First-principles data

reactant complex of the gas-phase abstraction MoH2Cp2 + Cl → MoHCp2 + HCl, multiplicity: doublet by ωB97X-D3(BJ) → distance between the Mo and H atoms whose bond is broken in the reaction 1.66 Å, bond order (Mayer) of the Mo–H bond broken on going from reactants to products 0.83, Cl–H separation for the bond created by the reaction 2.61 Å, Cl-H MBO (bond formed on reaction) 0.00
gaseous MoHF4, name: tetrafluorohydridomolybdenum by ωB97X-D3(BJ) → interatomic distance d(Mo-H) 1.650 Å, shortest distance from the central molybdenum atom to a ligand fluorine atom 1.798 Å, longest Mo–F distance from the central atom to a ligand 1.873 Å, smallest fluorine–molybdenum–fluorine angle 90 deg, largest fluorine–molybdenum–fluorine bond angle 177 deg, smallest ∠(F–Mo–H) 88 deg
gas-phase abstraction MoH2Cp2 + NH2 → MoHCp2 + NH3 by ωB97X-D3(BJ) → length of the first reactant's molybdenum–hydrogen bond undergoing reaction 1.67 Å, Mo–H Mayer bond order in the first reactant (reacting bond) 0.84, Hirshfeld atomic charge on molybdenum in reactant 1 0.35 e
transition state of the gas-phase silylation MoH2Cp2 + SiH2Cl2 → MoH(SiHCl2)Cp2 + H2, singlet-state reaction by ωB97X-D3(BJ) → d(Mo–H) of the breaking bond 2.42 Å, breaking-bond Mo-H MBO 0.12, d(H–Si) of the breaking bond 2.71 Å, breaking-bond H-Si MBO 0.00, d(Mo–Si) of the forming bond 2.45 Å, Mayer bond order (MBO) of the Mo–Si bond being formed 0.93